{"formula": "amorphous HfO₂ surface with an OH density of 6.7 nm⁻²", "case": "reaction [C6H6N]* + InMe3 → Me* + [C6H6N]InMe2 (InMe3 = trimethylindium) at a full inhibitor layer of aniline (bound by aniline + OH* → C6H6N* + H2O; 4.2 per nm²), less one molecule per cell,, 1.19 nm² surface unit cell, gas-phase pressure of 10 Pa", "xc": "transition-state theory on HSE06-D3(BJ)//r2SCAN+rVV10", "remark": "not checked against measurements; from a constrained structure, not a true saddle; one patch of a glass that a learned potential made; the products lie above the transition state; with estimated vibrations", "log10 of the site-normalised net rate (s⁻¹) at 150 °C, parallel reactions not considered": -8.4, "log10 of the site-normalised net rate (s⁻¹) at 250 °C, parallel reactions not considered": -6.3, "log10 of the site-normalised net rate (s⁻¹) at 350 °C, parallel reactions not considered": -5.6}
{"formula": "bare W(110) surface", "case": "reaction [C6H6N]* + HfCpCl3 → Cl* + [C6H6N]Hf(C5H5)Cl2* (HfCpCl3 = trichloro(cyclopentadienyl)hafnium) at a full inhibitor layer of aniline (bound by aniline → C6H6N* + ½ H2; 2.7 per nm²), 1.48 nm² surface unit cell, gas-phase pressure of 10 Pa", "xc": "transition-state theory on rev-vdW-DF2//r2SCAN+rVV10", "remark": "not checked against measurements; an unconfirmed saddle; the product can fall back, so it assumes a further step that takes 1 s; with estimated vibrations", "log10 of the site-normalised net rate (s⁻¹) at 150 °C, parallel reactions not considered": -7.2, "log10 of the site-normalised net rate (s⁻¹) at 250 °C, parallel reactions not considered": -8.6, "log10 of the site-normalised net rate (s⁻¹) at 350 °C, parallel reactions not considered": -9.6}